r2SCAN+SOC run on Ti3Co2Al intermetallic in P4/mmm finished: magnetic anisotropy constant = -0.024 MJ/m³, magnetic anisotropy energy = -0.0063 meV per magnetic atom